First-principles data

At the one-shot HSE06 on r2SCAN+rVV10 orbitals and geometries level, a freestanding (100)-oriented rutile TiO2 (P42/mnm) film 6 cation layers thick ((2×2) cell, 1 H2O(ads)/54 Å² on each side) (remark: not checked against measurements; sensitive to the arrangement of H) shows an ionization potential change ΔI compared with the bare slab (bulk valence band top to vacuum level, both faces averaged) of -0.29 eV.
At the one-shot HSE06 on r2SCAN+rVV10 orbitals and geometries level, a polar o-phase (Pca21) Hf0.5Zr0.5O2 (110) film with 8 layers of metal ions and vacuum on both sides (P ∥ c, alternating Hf/Zr planes, 3 HCl(ads)/37 Å² on each face) (remark: not checked against measurements; sensitive to the arrangement of H) shows an ionization potential change ΔI compared with the bare slab (bulk valence band top to vacuum level, both faces averaged) of 2.52 eV.
At the one-shot HSE06 on r2SCAN+rVV10 orbitals and geometries level, a free-standing HfO2 slab (parent phase: monoclinic P21/c, orientation: (110), cation layers: 8) (1 O replaced by NH on each surface per 38 Å² cell) (remark: not checked against measurements; sensitive to the arrangement of H) shows an ionization potential change ΔI compared with the bare slab (bulk valence band top to vacuum level, both faces averaged) of -0.29 eV.
According to one-shot HSE06 on r2SCAN+rVV10 orbitals and geometries, a free-standing ZrO2 slab (parent phase: monoclinic P21/c, orientation: (010), cation layers: 6) (27 Å² surface cell, 1 HCl added to each of the top and bottom faces) (remark: not checked against measurements; sensitive to the arrangement of H) has an ionization potential change ΔI compared with the bare slab (bulk valence band top to vacuum level, both faces averaged) of 0.29 eV.
According to one-shot HSE06 on r2SCAN+rVV10 orbitals and geometries, the 10-cation-layer free-standing (110) slab of NaCl-type MgO (Fm-3m) ((2×2) cell, 2 NH3(ads)/50 Å² on each side) (remark: not checked against measurements; sensitive to the arrangement of H) has an ionization potential change ΔI compared with the bare slab (bulk valence band top to vacuum level, both faces averaged) of -0.04 eV.
According to one-shot HSE06 on r2SCAN+rVV10 orbitals and geometries, a free-standing (100) film of 6 cation layers cut from θ (C2/m) Al2O3 (indexed on a 11.8 × 2.9 × 5.6 Å cell, 2×1 cell, with 2 NH3 taken up on each face per 33 Å² cell) (remark: not checked against measurements; some molecules are loosely bound and turn easily; sensitive to the arrangement of H) has an ionization potential change ΔI compared with the bare slab (bulk valence band top to vacuum level, both faces averaged) of -2.07 eV.